Computed values

rutile-type silicon dioxide; DFT-PBE; relative energy E_rel (reference: C2221 structure): 194.4 meV/atom